Computed values

ScInGaBN4 (P2/m)
functional: GGA-PBEsol
B-site bond length averaged over the 6 nearest neighbours: 2.573 Å

GaBSb2 (Cm)
functional: GGA-PBE
B-site bond length averaged over the 6 nearest neighbours: 2.591 Å